LAK gives La2ScGaO6 (Fm-3m) an effective mass of electrons of 0.65 m_0.
optB88-vdW predicts that LiLu4AlS8 (F-43m) has an effective mass of electrons of 0.38 m_0.
DFT-PBEsol predicts that orthorhombic Al2ScYN4 (Pmmm, #47) has an effective mass of electrons of 0.21 m_0.
DFT-PBE predicts that tetragonal PdBaF4 (I4/mcm, #140) has an effective mass of electrons of 1.85 m_0.